Task: estimate the PBE0-D3(BJ)//ωB97X-D3(BJ) result for the gas-phase dissociative ionization e⁻ + Pt(OH)(Me-amd) → Pt(Me-amd)⁺ + OH + 2 e⁻ (Me-amd: N,N'-dimethylacetamidinato) (remark: not checked against measurements).
Answer: thermochemical threshold Eth(0 K) 10.31 eV

Task: estimate the PBE0-D3(BJ)//ωB97X-D3(BJ) result for the gas-phase ion-pair formation e⁻ + Ga(OH)(Me-amd)2 → Ga(OH)(Me-amd)⁺ + Me-amd⁻ + e⁻ (Me-amd: N,N'-dimethylacetamidinato) (remark: not checked against measurements).
Answer: thermochemical threshold Eth(0 K) 7.75 eV

Q: What does CCSD(T)//ωB97X-D3(BJ) give for the gas-phase dissociative ionization e⁻ + SbCl2(OtBu) → SbCl2⁺ + OtBu + 2 e⁻ (remark: not checked against measurements)?
A: The thermochemical threshold Eth(0 K) is 11.54 eV.

Q: What does B2GP-PLYP-D3(BJ)//ωB97X-D3(BJ) give for the gas-phase dissociative ionization e⁻ + Sn(Me-amd)2 → Sn(Me-amd) + Me-amd⁺ (rearranged) + 2 e⁻ (Me-amd: N,N'-dimethylacetamidinato) (remark: not checked against measurements)?
A: The thermochemical threshold Eth(0 K) is 11.35 eV.

Q: What does CCSD(T)//ωB97X-D3(BJ) give for ZrCl3⁻ formation through loss of neutral NCO in DEA to gaseous ZrCl3(NCO) (remark: not checked against measurements; a ground state's spin is unsure)?
A: The thermochemical threshold Eth(0 K) is 3.61 eV.

Q: What does B2GP-PLYP-D3(BJ)//ωB97X-D3(BJ) give for the gas-phase dissociative electron attachment e⁻ + ScEt2(OH) → ScEt(OH)⁻ + C2H5 (remark: not checked against measurements)?
A: The thermochemical threshold Eth(0 K) is 2.07 eV.

Task: estimate the ωB97M-V//ωB97X-D3(BJ) result for the gas-phase dissociative electron attachment e⁻ + MoCl(NCMe)2 → MoCl(NCMe)⁻ (rearranged) + MeCN (NCMe: acetonitrile) (remark: not checked against measurements).
Answer: thermochemical threshold Eth(0 K) 0.23 eV

Q: What does CCSD(T)//ωB97X-D3(BJ) give for the gas-phase ion-pair formation e⁻ + ZrCl3(NMe2) → ZrCl2(NMe2)⁺ + Cl⁻ + e⁻ (remark: not checked against measurements)?
A: The thermochemical threshold Eth(0 K) is 8.29 eV.

Q: What does CCSD(T)//ωB97X-D3(BJ) give for the gas-phase dissociative ionization e⁻ + SiMe3(iBu) → SiMe3 + iBu⁺ (rearranged) + 2 e⁻ (remark: not checked against measurements)?
A: The thermochemical threshold Eth(0 K) is 10.40 eV.

Task: estimate the ωB97M-V//ωB97X-D3(BJ) result for the gas-phase ion-pair formation e⁻ + NbHEt4 → NbEt4⁺ (rearranged) + H⁻ + e⁻ (remark: not checked against measurements).
Answer: thermochemical threshold Eth(0 K) 7.32 eV

Task: estimate the PBE0-D3(BJ)//ωB97X-D3(BJ) result for the gas-phase dissociative ionization e⁻ + GaCl2(hmds) → GaCl(hmds)⁺ + Cl + 2 e⁻ (hmds: bis(trimethylsilyl)amido) (remark: not checked against measurements).
Answer: thermochemical threshold Eth(0 K) 10.71 eV

Task: estimate the CCSD(T)//ωB97X-D3(BJ) result for the gas-phase dissociative ionization e⁻ + RuCp2 → RuCp⁺ + Cp + 2 e⁻ (remark: not checked against measurements).
Answer: thermochemical threshold Eth(0 K) 11.92 eV